At the r2SCAN level, a neutral missing Cu atom (v_{Cu}) in orthorhombic Cu2ZnSiS4 (Cu-rich) shows an energy of formation of 0.52 eV. At the r2SCAN level, a neutral missing N atom (v_{N}) in cubic Ga26 Mg1 N27 (F-43m, no. 216) (N-rich) shows an energy of formation of 1.14 eV. According to HSE06, a neutral missing O atom (v_{O}) in trigonal As2 O6 Pb1 (P-31m, no. 162) (O-rich) has an energy of formation of 3.45 eV. According to r2SCAN, a neutral missing N atom (v_{N}) in cubic Au1 Ca3 N1 (Pm-3m, no. 221) (N-rich) has an energy of formation of 2.37 eV. At the r2SCAN level, a neutral missing O atom (v_{O}) in triclinic Rb2B10O14(OH)4·H2O (P-1, no. 2) (O-rich) shows an energy of formation of 3.57 eV. At the r2SCAN level, a neutral missing Nd atom (v_{Nd}) in trigonal C2 Nd28 O41 (P-3, no. 147) (Nd-rich) shows an energy of formation of 6.09 eV. At the r2SCAN+rVV10 level, a neutral missing Zn atom (v_{Zn}) in orthorhombic H2 Na2 Te1 Zn1 (Pnma, no. 62) (Zn-rich) shows an energy of formation of 0.69 eV. According to r2SCAN, a neutral N vacancy in CaB3N (P21/c) (N-rich) has an energy of formation of 4.13 eV. According to r2SCAN, a neutral missing O atom (v_{O}) in monoclinic Ca3 O16 Sc8 Th1 (Pm, no. 6) (O-rich) has an energy of formation of 6.67 eV. According to r2SCAN, a neutral missing O atom (v_{O}) in orthorhombic Ga1 Mn2 O6 (Pnnm, no. 58) (O-rich) has an energy of formation of 0.29 eV. At the r2SCAN level, a neutral missing N atom (v_{N}) in rhombohedral CmBN2 (R-3c, no. 167) (N-rich) shows an energy of formation of 4.44 eV. According to r2SCAN, a neutral missing Ti atom (v_{Ti}) in tetragonal B2 Ru5 Ti3 (P4/mbm, no. 127) (Ti-rich) has an energy of formation of 4.20 eV. According to r2SCAN, a neutral missing Zr atom (v_{Zr}) in rhombohedral B5 Rh1 Zr2 (R-3m, no. 166) (Zr-rich) has an energy of formation of 5.10 eV. At the r2SCAN level, a neutral missing O atom (Va_{O}) in monoclinic Au1 O4 V1 (C2/c, no. 15) (O-rich) shows an energy of formation of 2.44 eV. At the r2SCAN level, a neutral O vacancy in Ca3Al2Ge3O12 (Ia-3d) (O-rich) shows an energy of formation of 4.49 eV. According to r2SCAN+U, a neutral missing vanadium atom (Va_{V}) in rhombohedral O8 P2 V3 (R-3m, no. 166) (V-rich) has an energy of formation of 2.29 eV. At the r2SCAN+rVV10 level, a neutral Te vacancy in Sr4Bi2Te (I-42d) (Te-rich) shows an energy of formation of 4.56 eV. At the r2SCAN level, a neutral missing N atom (v_{N}) in tetragonal Cr3 Fe1 N4 (P4/mmm, no. 123) (N-rich) shows an energy of formation of 0.61 eV. At the r2SCAN level, a neutral missing S atom (v_{S}) in orthorhombic Cu1 K1 S4 Y2 (Cmcm, no. 63) (S-rich) shows an energy of formation of 3.92 eV. According to r2SCAN, a neutral C vacancy in TiV2C2 (Fddd) (C-rich) has an energy of formation of 2.12 eV. At the r2SCAN+rVV10 level, a neutral missing I atom (v_{I}) in trigonal Co1 Er2 I2 Sb1 (P3m1, no. 156) (I-rich) shows an energy of formation of 3.37 eV. According to r2SCAN+U, a neutral O vacancy in K3Ni2TaO6 (C2/m) (O-rich) has an energy of formation of 6.04 eV. According to r2SCAN, a neutral missing Si atom (v_{Si}) in monoclinic Si6C6H7 (Cc, no. 9) (Si-rich) has an energy of formation of 0.06 eV. At the r2SCAN+rVV10 level, a neutral missing Bi atom (v_{Bi}) in orthorhombic Bi1 Ca1 Sn2 (Cmcm, no. 63) (Bi-rich) shows an energy of formation of 0.45 eV.